Simulation summary

We ran LDA on C26H12Br4FeO2S12 in C2/c (-2% biaxial strain in the (001) plane) and found that its calculated electronic band gap is 0.00 eV.
We ran PBEsol on PdCo2Sn4 in R-3m and found that its calculated electronic band gap is 0.00 eV.
We ran LDA on GaPd2Mg in Fm-3m and found that its calculated electronic band gap is 0.00 eV.
We ran DD-r²SCANH on Rb3MnO4 in I-42m (at 1 GPa) and found that its calculated electronic band gap is 5.66 eV.
We ran PBEsol+DMFT on FeCoAl2 in P4/mmm (P4/mmm order with 33% unlike pairs) and found that its calculated electronic band gap is 0.00 eV.
We ran B3LYP on Zn4P6N12S in I-43m and found that its calculated electronic band gap is 6.10 eV.
When Cd5ZnS2Te4 in Cm (+1.5% biaxial strain in the (001) plane) is calculated with HSE06, the calculated electronic band gap is 1.34 eV.
When SbOBr in P4/nmm is calculated with r²SCAN+rVV10, the calculated electronic band gap is 1.73 eV.
We ran HSE06 on VMnKF6 in P312 (-1% biaxial strain in the (0001) plane) and found that its calculated electronic band gap is 3.57 eV.
We ran MS-PBEl on PbTaCa2O6 in R3 and found that its calculated electronic band gap is 0.00 eV.
We ran PBEsol on LaSH in P-6m2 (at 12 GPa) and found that its calculated electronic band gap is 1.72 eV.
When B4P3As in P3m1 is calculated with PBEsol, the calculated electronic band gap is 0.78 eV.
We ran PBEsol on CaMn2P2 in I4/mmm (+1% biaxial strain in the (001) plane) and found that its calculated electronic band gap is 0.00 eV.
We ran PBEsol+DMFT on Al4Ni2CoRh in Amm2 and found that its calculated electronic band gap is 0.00 eV.
We ran optB88-vdW on Al2Cu2IrMo in Fmm2 and found that its calculated electronic band gap is 0.00 eV.
When CaCsP in P4/nmm is calculated with B3LYP, the calculated electronic band gap is 2.76 eV.
When Al3Ru2 in I4/mmm (-0.75% uniaxial strain along [100]) is calculated with HSE06, the calculated electronic band gap is 0.00 eV.
We ran PBEsol on VZn2Se4 in I-4 (+2.4% biaxial strain in the (001) plane) and found that its calculated electronic band gap is 0.00 eV.
We ran HSE06 on CuNpCsS3 in Cmcm (+3% uniaxial strain along [010]) (remark: doubtful) and found that its calculated electronic band gap is 1.87 eV.
When NbZrSi2P2 in P4mm is calculated with MS-PBEl, the calculated electronic band gap is 0.00 eV.
Experimentally, unstrained TaSe2 (2H, P63/mmc) has a band gap of 0 eV (a metal, no gap). We ran HISS+SOC on 2Ha-TaSe2 (-3% uniaxial strain along [11-20], other dimensions held) and found that its calculated electronic band gap is 0.00 eV.
We ran v2-sregTM on Co2Ru3Mn in Amm2 and found that its calculated electronic band gap is 0.00 eV.
When TaMo2VSe8 in P3m1 (on the lattice of VMo2TaS8) is calculated with HSE06, the calculated electronic band gap is 0.00 eV.
When RuCo2NiAl2 in P3m1 is calculated with HSE06, the calculated electronic band gap is 0.00 eV.